Within r2SCAN+rVV10, a neutral Zr-on-Pd antisite (site 5 of 5) in ZrPd14Au in P4/mmm (32-atom cell) is found to have a density of electronic states g(E) within roughly 0.4 eV on either side of the Fermi level of 0.793 states/eV per atom.

Within optPBE-vdW, La2PSe in C2/c is found to have a density of electronic states g(E) within roughly 0.4 eV on either side of the Fermi level of 0.443 states/eV per atom.

Al-site Si (SiAl) (7-fold site) in Ag2 Al7 Mg3 in R-3m (1 in 28) was studied in HSEsol (remark: doubtful), where its density of electronic states g(E) within roughly 0.4 eV on either side of the Fermi level equals 0.274 states/eV per atom.

Al-site Zn (ZnAl) in Al1 Ni7 in Fm-3m (1 in 4) was studied in PBEsol, where its density of electronic states g(E) within roughly 0.4 eV on either side of the Fermi level equals 1.285 states/eV per atom, its spin polarisation of the electronic states near the Fermi level equals -38.59 %, its net spin magnetic moment per cell equals 11.06 μB and its maximum site-projected spin moment equals 0.467 μB.

Within PBEsol, GeSi6C in Pmm2 is found to have a density of electronic states g(E) within roughly 0.4 eV on either side of the Fermi level of 0.100 states/eV per atom.

Within PBEsol, Nb14VPt in P4/mmm is found to have a density of electronic states g(E) within roughly 0.4 eV on either side of the Fermi level of 1.048 states/eV per atom.

Ga-site In (InGa) in Co4 Ga1 Ge3 Y2 in P-4m2 (1 in 4) was studied in r2SCAN+rVV10, where its density of electronic states g(E) within roughly 0.4 eV on either side of the Fermi level equals 0.715 states/eV per atom.

Within PBEsol, La2Co3PtAs4 in P-4m2 is found to have a density of electronic states g(E) within roughly 0.4 eV on either side of the Fermi level of 0.549 states/eV per atom, a spin polarisation of the electronic states near the Fermi level of -6.07 % and a maximum site-projected spin moment of 1.108 μB.

P substituting for C in Ti2C in Fd-3m (25% P) was studied in PBEsol, where its density of electronic states g(E) within roughly 0.4 eV on either side of the Fermi level equals 0.755 states/eV per atom.

Within r2SCAN+D3(BJ), Cu2GeS3 in Imm2 is found to have a density of electronic states g(E) within roughly 0.4 eV on either side of the Fermi level of 0.100 states/eV per atom.

Rh2 Sb1 in Pnma was studied in SCAN, where its density of electronic states g(E) within roughly 0.4 eV on either side of the Fermi level equals 0.635 states/eV per atom.

Cu2 Te3 Zr1 in C2/m was studied in r2SCAN+SOC, where its density of electronic states g(E) within roughly 0.4 eV on either side of the Fermi level equals 0.093 states/eV per atom.